First-principles data

Task: estimate the SOGGA result for HgZn3S2Se2 (Pm) (+2% uniaxial strain along [100]).
Answer: energy relative to the unstrained cell 2.631 meV/atom and uniaxial stress, positive in tension 1.992 GPa